Calculated properties

HSE06 on r²SCAN geometries predicts that an O atom (bonded to 1 In, 1 Ga and 2 Zn; 3.96 Å from the defect) at interstitial H (charge +1; as a hydroxyl; nearest metals Ga at 2.4 Å, Ga at 2.5 Å, Zn at 2.7 Å, Ga at 3.0 Å and Ga at 3.1 Å) in amorphous InGaZnO₄ (remark: such values missed their lab check; a learned potential made the glass) has a C_Q(¹⁷O) of 3.15 MHz.